First-principles data

[HSE06 + transition-state theory with a kT/h prefactor] O vacancy in the near-interface region of crystalline monoclinic HfO2(001) on amorphous SiO2, 0.8 Å into the monoclinic HfO2 from interface 2, total charge +1, reaction: H in the O vacancy → the vacancy + H on a nearby anion (remark: one path at one site in one model; not checked against measurements): log10 of the zero-point-corrected forward rate per second (at 125 °C) = -16.3, log10 of the zero-point-corrected forward rate per second (at 400 °C) = -4.1, log10 of the zero-point-corrected reverse rate per second (at 125 °C) = 10.1, log10 of the zero-point-corrected reverse rate per second (at 400 °C) = 11.5
[HSE06 + transition-state theory with a kT/h prefactor] near-interface oxygen vacancy in a-ZrO2/a-SiO2, 1.5 Å into the amorphous SiO2 from interface 1, total charge +1, reaction: H in the O vacancy → the vacancy + H on a nearby anion (remark: one path at one site in one model; may include a change elsewhere in the stack; not checked against measurements): log10 of the zero-point-corrected forward rate per second (at 125 °C) = -18.0, log10 of the zero-point-corrected forward rate per second (at 400 °C) = -5.2, log10 of the zero-point-corrected reverse rate per second (at 125 °C) = 8.9, log10 of the zero-point-corrected reverse rate per second (at 400 °C) = 10.8
[RPBE + transition-state theory with a kT/h prefactor] SiO2/Si0.5Ge0.5(001) interface with the Si0.5Ge0.5 strained to Si, Si dangling bond (backed by two Si and one Ge, a model of the Pb1 centre) near the interface, 1.0 Å into the Si0.5Ge0.5 from interface 1, total charge 0, reaction: Si• + H2 → Si-H + H (remark: one path at one site in one model; the same calculation in HSE06 missed its lab check): log10 of the zero-point-corrected forward rate per second (at 125 °C) = -2.3, log10 of the zero-point-corrected forward rate per second (at 400 °C) = 4.2, log10 of the zero-point-corrected reverse rate per second (at 125 °C) = 10.4, log10 of the zero-point-corrected reverse rate per second (at 400 °C) = 11.7
[HISS + transition-state theory with a kT/h prefactor] threefold-coordinated Si atom bonded to two N and one O, close to the Si4O5N2/Si(001) interface, 1.9 Å into the amorphous Si4O5N2 from interface 1, total charge 0, reaction: Si• + HF → Si-F + H (remark: one path at one site in one model; the bonds that change differ from those named; the released atom ends up bonded, not free; may include a change elsewhere in the stack; not checked against measurements): log10 of the zero-point-corrected forward rate per second (at 125 °C) = 0.1, log10 of the zero-point-corrected forward rate per second (at 400 °C) = 5.6